DFT results

Compound, Space group, Method, Result, measured
CaGeN₂, R3̄m, r²SCAN, density 5.21 g/cc; E_hull (compound itself excluded from the hull) 309 meV per atom; cohesive energy E_c 4.38 eV atom⁻¹, -
HfCu₂Si₂, I4/mmm, r²SCAN, density 8.57 g/cc; E_hull (compound itself excluded from the hull) 16 meV per atom; cohesive energy E_c 5.09 eV atom⁻¹; electronic density of states at the Fermi level N(E_F) 0.21 per eV per atom, -
InVF3, R-3, r²SCAN, density 4.30 g/cc; E_hull (compound itself excluded from the hull) 79 meV per atom; cohesive energy E_c 4.49 eV atom⁻¹, -
NpAsSe, P2₁/m, r²SCAN, density 9.15 g/cc; E_hull (compound itself excluded from the hull) -100 meV per atom; cohesive energy E_c 4.76 eV atom⁻¹; electronic density of states at the Fermi level N(E_F) 0.06 per eV per atom, -
KAlSeCl2, Ima2, r²SCAN, density 2.39 g/cc; cohesive energy E_c 3.63 eV atom⁻¹, -
Ti₄H₃, P4̄m2, r²SCAN, density 4.16 g/cc; E_hull (compound itself excluded from the hull) 38 meV per atom; cohesive energy E_c 4.00 eV atom⁻¹; electronic density of states at the Fermi level N(E_F) 0.65 per eV per atom, -
EuIn₂As₂, P6₃/mmc, r2SCAN+rVV10, density 6.46 g/cc; E_hull (compound itself excluded from the hull) -48 meV per atom; cohesive energy E_c 3.56 eV atom⁻¹; electronic density of states at the Fermi level N(E_F) 0.02 per eV per atom, "density 6.438 g/cm³ (hexagonal, single crystal, 90 K, calculated from X-ray cell)"
Cs₂KInP₂, Ibam, r²SCAN, density 3.83 g/cc; E_hull (compound itself excluded from the hull) -34 meV per atom; cohesive energy E_c 2.46 eV atom⁻¹, -